Calculated properties

crystal	space group	lab value	method	elastic shear modulus [GPa]	E-modulus [GPa]
TiHg	P4/nmm, No. 129	-	DFT (r2SCAN)	19	53
Zr2O2N	P-3m1, No. 164	-	DFT (r2SCAN)	64	174
AlN (aluminum nitride)	Pbca, No. 61	AlN (P63mc): shear modulus 130 GPa, Young's modulus 300 GPa (ceramic, 95% purity, zero open porosity)	DFT (r2SCAN)	112	283
Hf12Os9Au5	Cmmm	-	DFT (r2SCAN)	88	232
CuNbO3	C2/m, No. 12	-	DFT (r2SCAN)	25	65
Al3BC	P63/mmc, No. 194	-	DFT (r2SCAN)	141	324
BaPbTe2	R-3m, No. 166	-	r2SCAN+rVV10	20	52
Y4MgGeSi2	I4/mcm, No. 140	-	DFT (r2SCAN)	47	116
SrSn	Cmcm, No. 63	-	DFT (r2SCAN)	24	58
Hg2Zn3Sn5P10	Fdd2, No. 43	-	r2SCAN+rVV10	39	98
Ta7WSi16	P222, No. 16	-	DFT (r2SCAN)	127	309
Th8Zn5Ga3Si10	P3m1, No. 156	-	DFT (r2SCAN)	63	158